Calculated properties

| formula | symmetry | case | theory | wavenumber of the lowest-lying optical phonon at the Brillouin zone centre (negative if imaginary) [cm-1] |
|---|---|---|---|---|
| HfSeTe | - | two-dimensional (2D) nanosheet, +2.4% biaxial strain in its plane | GGA-PBE | 71.55 |
| wurtzite ZnSe | P63mc | -1.2% biaxial strain in the (10-10) plane | PBEsol+D3 | 42.15 |
| HfRuN2 | P-6m2 | - | PET-OMAD-S (machine-learned potential) | -389.2 |
| Al2NP | P3m1 | +6.75% shear strain between [0001] and [1-100] | GGA-PBEsol | 145.3 |
| SrGaGeH | P3m1 | +1% biaxial strain in the (10-10) plane | GGA-PBE | 104.2 |
| hexagonal CrSi2 | - | +2.4% uniaxial strain along [0001] | GGA-PBEsol | 203.4 |
| Ga5InN6 | P3m1 | - | GGA-PBE | 61.31 |
| Ti2Pt2GeSi | P-4m2 | - | GGA-PBEsol | 113.1 |